We ran r²SCAN+rVV10 on rescaled rev-vdW-DF2 geometries on Sn in place of one Al atom 5.4 Å below the Al-terminated Al3Ti(110) surface (remark: the same calculation in rev-vdW-DF2 missed its lab check on pure metals) and found that its substitution energy (Sn taken from solid α-Sn, Al returned to solid Al) is 0.43 eV.

We ran r²SCAN-D4//ωB97X-D3(BJ) on the gas-phase ion-pair formation e⁻ + MoOCl(OtBu) → MoOCl⁻ + OtBu⁺ (rearranged) + e⁻ (remark: not checked against measurements; a ground state's spin is unsure) and found that its thermochemical threshold energy at 0 K is 8.84 eV.

We ran RPBE//rev-vdW-DF2 on the reaction SiN(CH3)2* → N(CH3)2* + Si* on Si-terminated HfSi(210) (axes b < c < a) and found that its activation barrier from the adsorbed reactant is 0.76 eV.

We ran r²SCAN+rVV10 on WCl5 adsorbed on β-Si3N4(0001) with 6.0 NH2 and 6.0 NH per nm² (coverage 0.67 per nm², intact) and found that its deformation energy of the surface is 0.51 eV, its deformation energy of the adsorbate is 0.70 eV, its interaction energy of the deformed adsorbate and surface is -2.80 eV, its nonlocal dispersion term of the adsorption energy is -0.50 eV, its zero-point energy change on adsorption is 0.02 eV and its highest harmonic wavenumber of the adsorbate is 388 cm-1.

We ran a collision-limit estimate on ωB97M-V//PBE0-D3(BJ) on the gas-phase reaction CrF3 → CrF2 + F (remark: not checked against measurements) and found that its log10 of an upper bound on the high-pressure rate constant in s⁻¹ (200 °C) is -31.8, its log10 of an upper bound on the high-pressure rate constant in s⁻¹ (300 °C) is -23.3 and its log10 of an upper bound on the high-pressure rate constant in s⁻¹ (400 °C) is -17.3.

We ran rev-vdW-DF2 on the dissociation of adsorbed CHNH2 into adsorbed NH2 and CH on the Si-terminated NbSi2(10-12) surface (remark: this method missed its lab check; the surface itself rearranges) and found that its activation barrier from the adsorbed reactant is 0.95 eV.

We ran ωB97M-V/SMD//B3LYP-D4 on the aqueous SiH(OH)-Si + H2O reaction (Si–Si cleavage, (100)-like edge of the H-capped Si10 cage) (model with 3 extra explicit waters, reacting directly in pure water without forming an adduct) (remark: this method missed its lab check) and found that its gas-phase electronic part of the Gibbs energy barrier at 25 °C is 48.4 kJ/mol, its continuum solvation part of the Gibbs energy barrier at 25 °C is -5.8 kJ/mol, its zero-point part of the Gibbs energy barrier at 25 °C is -10.0 kJ/mol, its thermal enthalpy part of the Gibbs energy barrier at 25 °C is -1.8 kJ/mol and its entropic (-TΔS) part of the Gibbs energy barrier at 25 °C is 48.2 kJ/mol.

We ran DFT-PBEsol on GaN (wurtzite), Y content 16.7% of cation sites (uniform switching path through layered-hexagonal, (0001) film, ε_biax = 0%, one quasirandom Ga40Y8N48 cell) (remark: the same calculation in r2SCAN+rVV10 missed its lab check; real films switch at far lower fields) and found that its intrinsic coercive field from the path's steepest slope (forward) is 34.7 MV/cm and its intrinsic coercive field from the path's steepest slope (backward) is 34.9 MV/cm.

When rhodium in an interstitial position in wurtzite gallium(III) nitride (total spin moment of 1 μB in the 0 charge state and 0 μB in the -1 charge state, with a metastable structure in the 0 charge state) is calculated with DD-r²SCAN, the transition level above valence band (0/-1) is 2.77 eV and the transition level below conduction band (0/-1) is 0.92 eV.

When the reaction 7/6 [Al(N(CH3)2)3]2(g) + TiBr4(g) → TiAl(s) + 4/3 AlBr3(g) + 7/2 HN(CH3)2(g) + 7/2 CH3NCH2(g) is calculated with rev-vdW-DF2 (remark: this method missed its lab check, putting depositions too far uphill), the electronic reaction energy is 8.17 eV, the reaction free energy with each gas at 1 bar (200 °C) is 2.71 eV, the reaction free energy with each gas at 1 bar (300 °C) is 1.67 eV and the reaction free energy with each gas at 1 bar (400 °C) is 0.64 eV.

When CH2C(a) → CH2(a) + C(a), CoSi2(111), Si termination is calculated with rev-vdW-DF2 (remark: not checked against measurements; the surface itself rearranges), the reaction energy (each species adsorbed separately) is 0.82 eV.

When the reaction Al* + 3 F* + 2 Al(CH3)3(g) → Al vacancy + 3 AlF(CH3)2(g) at a top Al atom (originally bonded to 5 F) on α-AlF3(01-12) at its fivefold site (1.92 nm² cell) is calculated with r²SCAN+rVV10 (remark: this method missed its lab check on which materials etch), the overall reaction energy per atom removed is 5.16 eV.